First-principles data

r²SCAN+rVV10 gives the (010) face of TiMo [Pmmn, no. 59] (t_film = 7.9 Å) a surface energy of 2.92 J/m².

r2SCAN gives the (110) face of Y₄ScAg₅ [P4/mmm, no. 123] (t_film = 9.9 Å) a surface energy of 1.10 J/m².

HISS+SOC gives the (110) face of Zr₃Au [P4/mmm, no. 123] (t_film = 11.3 Å) (remark: doubtful: it includes the strain energy of another functional's geometry) a surface energy of 1.69 J/m².

SevenNet-0 (machine-learned potential) predicts that the (111) surface of La2NiGa6 [Fm-3m] (10.2 Å film) has a surface energy of 0.87 J/m².

HSE06 gives the (101̄1) face of LaYO₃ (lanthanum yttriate) [P6/mmm, no. 191] (t_film = 8.1 Å) a surface energy of 0.72 J/m².

PET-OMat-S (machine-learned potential) predicts that the (100) face of SrLaCo [Cmcm, no. 63] (t_film = 5.9 Å) (remark: doubtful: a label or description may not fit the structure that was computed) has a surface energy of 0.32 J/m².

mBEEF predicts that the (100) face of RbK₂NbO₄ [I4̄2m, no. 121] (t_film = 14.8 Å) (remark: doubtful: it includes the strain energy of another functional's geometry) has a surface energy of 0.45 J/m².

SevenNet-0 (machine-learned potential) predicts that the (100) face of Ta₂Co₂Al [P4/mbm, no. 127] (t_film = 10.2 Å) has a surface energy of 2.10 J/m².